- Ru2InSb5 (P4/mmm): r2SCAN+rVV10 atomic volume 23.9 A^3/atom
- LiVMo2N4 (Pnnm, No. 58): r²SCAN atomic volume 9.3 A^3/atom